DD-RSH-CAM predicts that yttrium zirconate (Y2Zr2O7) [C2/m] has a theoretical band-gap energy of 7.42 eV.

HSE06 gives the (010) surface of Mg3Au2Zn4 [C2/m] (film thickness 8.5 Å) a theoretical band-gap energy of 0.00 eV.

HSE06+D3(BJ) gives Mg2VI6 [C2/m] a theoretical band-gap energy of 3.74 eV.

HSE06 predicts that ZrCu2Si2 [Fmmm] has a theoretical band-gap energy of 0.00 eV.

r2SCAN gives the (110) surface of TaRuCoZn [F-43m] (film thickness 16.9 Å) a theoretical band-gap energy of 0.00 eV.

PBEsol gives the (100) surface of Rh3Pd [I4/mmm] (film thickness 7.6 Å) a theoretical band-gap energy of 0.00 eV.

N12 predicts that MgZnHg4Se6 [Cm] has a theoretical band-gap energy of 0.00 eV.

PBEsol predicts that a (110) slab of Zr3RuO (roughly 9 angstroms thick, using the ordered phase's crystallographic axes, outermost zirconium atoms replaced by titanium) has a theoretical band-gap energy of 0.00 eV.

HSE06 gives Ta3Ti3In2 [I4mm] a theoretical band-gap energy of 0.00 eV.

r2SCAN+SOC gives the (110) surface of TiRhCuSn [F-43m] (film thickness 8.8 Å) a theoretical band-gap energy of 0.00 eV.

r2SCAN predicts that ordered Al0.25Ga0.75O [C2] has a theoretical band-gap energy of 2.78 eV.

HSE06 gives Pd3Cu [Pm-3m] a theoretical band-gap energy of 0.00 eV.